Simulation summary

LiLa2FeO6 (R-3), Br substituting for Fe, 1 in 4 / EV93 (remark: not the ground state) / net spin magnetization integrated over the cell: 8.997 μ_B / highest spin magnetic moment among all atomic sites: 2.383 μ_B
LiTaO3 (Cmcm), Br substituting for O (next to 2 Li and 1 Ta), 1 in 18 / revTPSS / net spin magnetization integrated over the cell: 1 μ_B / highest spin magnetic moment among all atomic sites: 0.311 μ_B
SiO<sub>2</sub> (P2<sub>1</sub>2<sub>1</sub>2<sub>1</sub>), Fe<sub>Si</sub> (site 2 of 2), 1 out of 8 / GGA-PBEsol / net spin magnetization integrated over the cell: 4 μ_B / highest spin magnetic moment among all atomic sites: 2.869 μ_B
hafnium cobalt nickel silicide Hf<sub>2</sub>Co<sub>3</sub>NiSi<sub>4</sub> (P-4m2), Ta<sub>Hf</sub>, 1 out of 8 / GGA-PBEsol (remark: doubtful) / net spin magnetization integrated over the cell: 2.214 μ_B